First-principles data

r2SCAN gives KLaNbRuO6 (space group F-43m) an average DOS within approximately ±0.2 eV of the Fermi level of 0.269 states/eV per atom, a spin polarization P close to the Fermi level of -99.52 % and a largest local spin magnetic moment μ<sub>spin</sub> of 0.809 μB. PBE gives Sr<sub>2</sub>NbTiO<sub>6</sub> (space group P4/mmm, No. 123) (ε_[001] = -1.6%, uniaxial) an average DOS within approximately ±0.2 eV of the Fermi level of 0.207 states/eV per atom, an energy difference ΔE with respect to the unstrained lattice of 3.272 meV atom⁻¹ and a uniaxial stress σ (positive in tension) of -4.978 GPa. PBEsol gives LiNbSO (space group Pmm2) (-2.4% uniaxial strain along [100]) an average DOS within approximately ±0.2 eV of the Fermi level of 0.296 states/eV per atom and an average band velocity magnitude at E<sub>F</sub> of 2.777 10⁵ m/s. PBE predicts that alpha-NiS (space group P63/mmc) (+1.2% biaxial strain in the (11-20) plane) has an average DOS within approximately ±0.2 eV of the Fermi level of 0.623 states/eV per atom.